We ran MS-B86bl on neutral antisite B on the As sublattice (B$_{\mathrm{As}}$) (next to 3 Al and 1 In) in Al$_2$InBAs$_4$ in R3m (32-atom cell, from the pure elements) (remark: doubtful: it includes the strain energy of another functional's geometry) and found that its formation energy is 2.3 eV. When a neutral O-site vacancy (V$_{\mathrm{O}}$) (site 2 of 2) in SnCoSc$_2$O$_6$ in R3 (40-atom cell, from the pure elements) is calculated with HSE06 (remark: doubtful: it includes the strain energy of another functional's geometry), the formation energy is 5.1 eV. We ran r2SCAN on the neutral Na self-interstitial (Na$_{\mathrm{i}}$) in Ru$_2$Ba$_3$NaO$_9$ in P$\bar{3}$m1 (30-atom cell, from the pure elements) and found that its formation energy is 0.7 eV. When neutral antisite Si on the Bi sublattice (Si$_{\mathrm{Bi}}$) (site 2 of 2) in La$_8$SiBi$_5$ in I$\bar{4}$ (28-atom cell, from the pure elements) is calculated with r²SCAN+D3(BJ)-ATM (remark: doubtful: it includes the strain energy of another functional's geometry), the formation energy is 0.9 eV. We ran PET-OMAD-S (machine-learned potential) on a neutral In-site vacancy (V$_{\mathrm{In}}$) (10-fold site) in In$_3$Ag in Pm$\bar{3}$m (24-atom cell, In-rich) and found that its formation energy is 0.4 eV. We ran PBEsol on a neutral Sc vacancy (7-fold site) in CsSc3Cu2Te6 in C2/m (36-atom cell, from the pure elements) (remark: doubtful) and found that its formation energy is 4.1 eV. When a neutral Ta-site vacancy (V$_{\mathrm{Ta}}$) (next to 2 Pd and 12 Ta) in Pd$_2$Ta$_3$ in I4/mmm (25-atom cell, Pd-rich) is calculated with HSE06 (remark: doubtful: it includes the strain energy of another functional's geometry), the formation energy is 2.9 eV. We ran MACE-MPA-0 (machine-learned potential) on neutral antisite Sb on the P sublattice (Sb$_{\mathrm{P}}$) (site 2 of 3) in AlInPSb in Pmm2 (24-atom cell, from the pure elements) and found that its formation energy is 0.8 eV. When a neutral O-site vacancy (V$_{\mathrm{O}}$) in RuTiBa$_2$O$_6$ in I4/mmm (30-atom cell, from the pure elements) is calculated with r2SCAN, the formation energy is 4.1 eV. When neutral antisite Mn on the Co sublattice (Mn$_{\mathrm{Co}}$) in CoMnNbHf in F$\bar{4}$3m (32-atom cell, from the pure elements) is calculated with MACE-MPA-0 (machine-learned potential), the formation energy is -0.1 eV. We ran TM on neutral N in an interstitial position (N$_{\mathrm{i}}$) in Cu$_3$Ag$_4$ in R$\bar{3}$m (28-atom cell, Cu-rich) (remark: doubtful: it includes the strain energy of another functional's geometry) and found that its formation energy is 1.0 eV. We ran OFR2 on a neutral Ba-site vacancy (V$_{\mathrm{Ba}}$) in IrSr$_5$Ba$_4$ in I4/mmm (30-atom cell, from the pure elements) (remark: doubtful: it includes the strain energy of another functional's geometry) and found that its formation energy is 1.0 eV. We ran r²SCAN+rVV10 on a neutral Ni-site vacancy (V$_{\mathrm{Ni}}$) (site 1 of 2) in CuAuNi$_2$ in I$\bar{4}$m2 (32-atom cell, from the pure elements) (remark: doubtful: it includes the strain energy of another functional's geometry) and found that its formation energy is 0.7 eV. When neutral antisite Mg on the Cd sublattice (Mg$_{\mathrm{Cd}}$) (site 1 of 2) in CdMgS$_2$ in P3m1 (32-atom cell, from the pure elements) is calculated with PBEsol+D3(BJ), the formation energy is -1.7 eV. We ran PBEsol on neutral antisite Zn on the Au sublattice (Zn$_{\mathrm{Au}}$) in Zn$_3$Au$_2$Rh in P4/mmm (24-atom cell, from the pure elements) and found that its formation energy is 0.3 eV. When neutral N in an interstitial position (N$_{\mathrm{i}}$) in Al$_5$ZnSc$_6$ in Cmmm (36-atom cell, from the pure elements) is calculated with GAM (remark: doubtful: it includes the strain energy of another functional's geometry), the formation energy is -0.9 eV. We ran PBEsol on a neutral Bi-site vacancy (V$_{\mathrm{Bi}}$) in BiAs$_3$ in R$\bar{3}$m (32-atom cell, As-rich) and found that its formation energy is 1.6 eV. When a neutral In-site vacancy (V$_{\mathrm{In}}$) (site 1 of 2) in Al$_4$GaIn$_2$P$_7$ in Cm (28-atom cell, from the pure elements) is calculated with LDA (remark: doubtful: it includes the strain energy of another functional's geometry), the formation energy is 4.5 eV. We ran r²SCAN+rVV10 on a neutral Al-site vacancy (V$_{\mathrm{Al}}$) (12-fold site) in Al$_2$CoTi$_2$ in I4mm (25-atom cell, from the pure elements) and found that its formation energy is 3.2 eV. We ran r2SCAN on a neutral Ca vacancy in CaGeO3 in R-3 (40-atom cell, from the pure elements) and found that its formation energy is 9.3 eV. When a neutral La-site vacancy (V$_{\mathrm{La}}$) in InPt$_3$La$_2$Si$_4$ in P$\bar{4}$m2 (30-atom cell, from the pure elements) is calculated with PET-OMAD-S (machine-learned potential), the formation energy is 4.2 eV. We ran LDA on neutral antisite Ag on the Au sublattice (Ag$_{\mathrm{Au}}$) (next to 3 Ag, 7 Au and 2 Pt) in AgAu$_4$Pt in Cmc2$_1$ (36-atom cell, from the pure elements) (remark: doubtful: it includes the strain energy of another functional's geometry) and found that its formation energy is 0.0 eV. When a neutral Se-site vacancy (V$_{\mathrm{Se}}$) (site 2 of 2) in Zn$_8$S$_4$Se$_3$Te in Pmm2 (32-atom cell, from the pure elements) is calculated with OFR2 (remark: doubtful: it includes the strain energy of another functional's geometry), the formation energy is 3.7 eV. When a neutral Al interstitial in HfPdNiAl in P-3m1 (32-atom cell, from the pure elements) is calculated with r2SCAN (remark: doubtful: a label or description may not fit the structure that was computed), the formation energy is 0.2 eV. When a neutral Se-site vacancy (V$_{\mathrm{Se}}$) (site 1 of 6) in Sn$_3$TaS$_2$Se$_6$ in P3m1 (48-atom cell, from the pure elements) is calculated with LDA (remark: doubtful: it includes the strain energy of another functional's geometry), the formation energy is 2.0 eV. When a neutral Ag-site vacancy (V$_{\mathrm{Ag}}$) (next to 6 Ag and 6 Pd) in Ag$_5$Pd$_2$ in P$\bar{1}$ (28-atom cell, Ag-rich) is calculated with HSE06 (remark: doubtful: it includes the strain energy of another functional's geometry), the formation energy is 1.2 eV. We ran PBEsol on a neutral Cl vacancy in SrClBr in P4/nmm (24-atom cell, from the pure elements) and found that its formation energy is 4.5 eV. We ran PBEsol on a neutral Se-site vacancy (V$_{\mathrm{Se}}$) (next to 3 Hg and 1 Mg) in HgMgSe$_2$ in Pmn2$_1$ (32-atom cell, from the pure elements) and found that its formation energy is 1.9 eV. We ran r2SCAN on a neutral Fe vacancy (next to 8 Fe) in Fe5GaAl2 in I4/mmm (32-atom cell, from the pure elements) (remark: doubtful: it relaxed to a cell whose proportions differ from the given one's by over 8%) and found that its formation energy is 2.1 eV. We ran PBEsol on a neutral Sr-site vacancy (V$_{\mathrm{Sr}}$) in Au$_4$ScMg$_2$Sr in R$\bar{3}$m (32-atom cell, from the pure elements) and found that its formation energy is 3.3 eV. We ran r²SCAN+SOC on neutral antisite Cu on the Ir sublattice (Cu$_{\mathrm{Ir}}$) in CuIr$_2$Sc$_4$Mg in R$\bar{3}$m (32-atom cell, from the pure elements) (remark: doubtful: it includes the strain energy of another functional's geometry) and found that its formation energy is 2.0 eV. When a neutral Cs-site vacancy (V$_{\mathrm{Cs}}$) (site 2 of 2) in Cs$_2$BrClF$_2$ in I4mm (30-atom cell, from the pure elements) is calculated with r2SCAN, the formation energy is 5.9 eV.